Crystal; Space group; Case; Functional; Remark; Result
trigonal Mg3Y3IrAgCu; P3; Mg_Y^{0}, cell size N_atoms = 27; r2SCAN meta-GGA; -; D(E) averaged from about 0.4 eV below to about 0.4 eV above E_F 0.662 states/eV per atom
hexagonal Sc9SbGe6; P-6; dopants on nearby sites; DFT (PBEsol); -; "D(E) averaged from about 0.4 eV below to about 0.4 eV above E_F 0.705 states/eV per atom; binding energy E_b of the defect pair (negative for attraction) 0.461 eV"
hexagonal TiNbWN3; P-6; V_W^{0}, cell size N_atoms = 36; HSE12s; doubtful: the average over energy may be far from the value at the Fermi level itself, and can even change the other way; D(E) averaged from about 0.4 eV below to about 0.4 eV above E_F 0.115 states/eV per atom
tetragonal Y2Ni4ZnAs3; P-4m2; V_Y^{0}, cell size N_atoms = 30; HSE06 hybrid DFT; -; D(E) averaged from about 0.4 eV below to about 0.4 eV above E_F 0.393 states/eV per atom